{"formula": "HfTa3C4", "sg": "Cmmm", "xc": "PET-OMat-S (machine-learned potential)", "energy of formation [eV/atom]": -0.76}
{"formula": "Sn4ZnTe5", "sg": "I4", "xc": "HSE06", "energy of formation [eV/atom]": -0.26}
{"formula": "YZr3", "sg": "Pmm2", "xc": "r2SCAN", "energy of formation [eV/atom]": 0.06}
{"formula": "Ga4CuIr", "sg": "I422", "xc": "rSCAN", "remark": "doubtful: it includes the strain energy of another functional's geometry", "energy of formation [eV/atom]": -0.24}